According to r2SCAN+rVV10, free-standing HfO2(111) (rhombohedral R3 parent phase, thickness of 5 cation layers) (indexed on a 5.1 × 5.1 × 5.1 Å cell, with 2 × (O replaced by 2 F) on each face per 44 Å² cell, faces named by its polarization as cut) (remark: not checked against measurements; the film left that phase as it relaxed, and what it became depends on the search; rough, as the bare film leaves this phase) has a substitution energy per O replaced with 2 F, relative to the clean slab, with HF as reactant and H2O as by-product (negative if exothermic) of -2.277 eV.
According to r2SCAN+rVV10, a Pca2_1 Hf0.5Zr0.5O2 (101) slab in vacuum (8 cation layers) (spontaneous polarization along c, Hf and Zr on alternating atomic planes, positive surface decorated with Cl⁻ and negative surface with H⁺, each at 1 per 37 Å²) (remark: not checked against measurements; the bare film is only metastable) has a ΔE_rxn per pair of charges added to the faces (clean-slab reference, HCl consumed, exothermic if negative) of -3.844 eV.
According to r2SCAN+rVV10, a vacuum-separated ZrO2 (001) slab containing 6 cation planes and constructed from the tetragonal structure (space group P42/nmc) (Miller indices referred to a 3.6 × 3.6 × 5.2 Å cell, 2 HF adsorbed per 26 Å² surface cell on each side) (remark: not checked against measurements; the bare film is only metastable; it may have no barrier to the lower form; only metastable) has an adsorption energy per HF relative to the bare film (negative if favorable) of -1.763 eV.